When diffusive transport of chlorine along the Σ3[11̄0](112) symmetric tilt GB in iridium (fcc) is calculated with DFT (PBEsol) (remark: the same calculation in r2SCAN missed its lab check), the substitutional Cl energy relative to the most stable Cl site there is 0.00 eV, the relative energy of the substitutional Cl–vacancy pair on Ir sites, referenced to the most stable Cl state there is 0.85 eV and the ΔE of the Cl interstitial or interstitialcy vs. the most stable Cl configuration there is 2.00 eV.